Simulation summary

We ran HSE06-D3(BJ)//r2SCAN+rVV10 on the reaction O-H* + HfCl4 → O-HfCl3* + HCl at a full inhibitor layer of benzenethiol (bound by PhSH + OH* → C6H5S* + H2O; 4.2 per nm²) on amorphous HfO2 with 6.7×10¹⁴ OH/cm² (1.19 nm² cell) (remark: not checked against measurements; one patch of a glass that a learned potential made; other bonds change too) and found that its ΔE_rxn (separated reactants → separated products) is 0.33 eV.